We ran HSE06 on an O vacancy holding two H in amorphous Ga-Zn oxide (Ga:Zn = 1:1) (Fermi level at the conduction band minimum, against ½O2 and ½H2) (remark: a learned potential made the glass; not checked against measurements) and found that its standard deviation over sites of the formation energy (charge +2) is 0.55 eV and its standard deviation over sites of the formation energy (charge 0) is 0.38 eV. When the formation of the ZnCl⁺/NH2⁻ ion pair in electron collisions with free ZnCl(NH2) molecules is calculated with B2GP-PLYP-D3(BJ)//ωB97X-D3(BJ) (remark: not checked against measurements), the thermochemical threshold energy at 0 K is 11.73 eV.